LaCu5F8 [I-4m2]; DFT (r2SCAN); formation enthalpy -2.02 eV/atom
VNbC2 [P-6m2, #187]; rMS-RPBEl; formation enthalpy -0.33 eV/atom
LuInN2 [I41/amd, #141]; LAK (remark: doubtful: it includes the strain energy of another functional's geometry); formation enthalpy -0.95 eV/atom
Rb2AsBr5 [I4mm, #107]; SCAN+rVV10; formation enthalpy -1.43 eV/atom
KMgBiBr6 [P312, #149]; DFT (PBEsol); formation enthalpy -1.37 eV/atom
InBiSe2 [R3m]; PET-OMAD-S (machine-learned potential); formation enthalpy -0.35 eV/atom
CdSiN2 [I-42d, #122]; DFT (PBEsol); formation enthalpy -0.66 eV/atom
BaTa2P2 [I4/mmm]; SOGGA11; formation enthalpy -0.91 eV/atom
Hg2SiSe3S [P1, #1]; DFT (PBEsol); formation enthalpy -0.34 eV/atom
rhombohedral LaGaO3; DFT (LDA) (remark: doubtful: it includes the strain energy of another functional's geometry); formation enthalpy -3.06 eV/atom
MnPtO3 [R-3]; hybrid DFT (HSE06); formation enthalpy -1.10 eV/atom
wurtz-kesterite Cu2ZnSiS4; WC (remark: doubtful: it includes the strain energy of another functional's geometry); formation enthalpy -0.58 eV/atom
PtCuAgSb [F-43m, #216]; LAK (remark: doubtful: it includes the strain energy of another functional's geometry); formation enthalpy 0.02 eV/atom
Zr4Ge2CN [P-3m1, #164]; PET-OMat-S (machine-learned potential); formation enthalpy -1.05 eV/atom
NbPdSi [I4mm]; DFT (PBEsol); formation enthalpy -0.49 eV/atom
Y2Sc2AlN5 [Immm, #71]; SCAN (remark: doubtful: it includes the strain energy of another functional's geometry); formation enthalpy -1.80 eV/atom
In2AlGaNSb3 [Pmm2, #25]; r²SCAN+SOC; formation enthalpy -0.01 eV/atom
Mg3ZnS2SeTe [Pm, #6]; DFT (PBEsol); formation enthalpy -1.08 eV/atom
WPtRu [P4/nmm, #129]; DFT (PBEsol); formation enthalpy -0.08 eV/atom
Zn2ScSn [P4/mmm, #123]; DFT (LDA); formation enthalpy -0.43 eV/atom
Sc2Ni2Te [P-6m2]; DFT (r2SCAN); formation enthalpy -0.73 eV/atom
TiTe2 [I4/mmm]; SCAN+rVV10; formation enthalpy -0.33 eV/atom [experiment: TiTe2 (P-3m1): formation enthalpy = -50.9 kcal/mol, or -0.736 eV/atom]
CsPbBiBr6 [P312, #149]; DFT (r2SCAN); formation enthalpy -1.32 eV/atom
Fr2Ag3I2Br3 [C2/m]; hybrid DFT (HSE06); formation enthalpy -1.04 eV/atom